Compound  Symmetry  Theory  Energy of formation [eV/atom]  experiment
Na-Zn-Sn compound NaZnSn$_2$  No. 20  r2SCAN  -0.10  -
Ca2Ir  Cmce  r2SCAN  -0.29  -
sodium copper iron oxide (Na$_2$CuFe$_3$O$_8$)  No. 12  r2SCAN  -1.43  -
Ta-Ni-Os compound Ta$_5$Ni$_4$Os$_3$  No. 123  r2SCAN  -0.32  -
CdI2-type platinum(IV) oxide  -  r2SCAN+rVV10  -0.60  PtO2 (phase not stated): formation enthalpy -133.3 kJ/mol
VMo3  P4/mmm  r2SCAN  -0.10  -
cesium tantalum telluride (Cs$_3$TaTe$_4$)  No. 114  r2SCAN  -1.02  -
Hf-Os-Zn compound Hf$_2$OsZn  No. 225  r2SCAN  -0.44  -